| compound | space group | system | functional | remark | computed band-gap energy [eV] | expt. |
|---|---|---|---|---|---|---|
| Sc2InAlN4 | R-3m | - | MS1 | - | 1.85 | - |
| BaSr5O2S4 | Cm | - | HSE06 | - | 3.38 | - |
| Ca$_{2}$IrNi | R3m, rhombohedral | - | vdW-DF2 | - | 0.00 | - |
| Sr2Zn3CdO6 | C2 | - | HSE06 | - | 2.46 | - |
| Cu$_{2}$SiS$_{3}$ | Imm2, orthorhombic | -0.75% equibiaxial strain in (010) | MS0 | - | 0.59 | unstrained Cu2SiS3 (phase not stated): band gap = 2.56 eV |
| Pd2VAl | P4/mmm | - | PBEsol | - | 0.00 | - |
| Pb$_{3}$SiO$_{8}$ | R$\bar{3}$, rhombohedral | - | PBEsol | doubtful: the gap is so narrow that the bands may be crossed or inverted | 0.11 | - |
| Zr$_{2}$WAu | Fm$\bar{3}$m, cubic | - | SCAN | - | 0.00 | - |